Simulation summary

compound, space group, method, lowest optical phonon frequency at Γ (imaginary shown as negative) [1/cm]
Hg3Bi, Fm-3m, GGA-PBEsol, 52.00